Within r2SCAN+rVV10, monoclinic ZrBr4 (P2/c) is found to have an energy above the ground-state hull of 0.0 meV per atom, an E_coh of 3.96 eV/atom and a ρ of 4.25 g cm⁻³. Measurements on ZrBr4 (Pa-3) find a cohesive energy of 3.75 eV per atom (heats of formation). Measurements on ZrBr4 (cubic, Pa-3) find a density of 3.98 g/cm³ (298 K).